HfNiSe₄ (P2₁/m) by r2SCAN+rVV10 => formation energy -0.83 eV/atom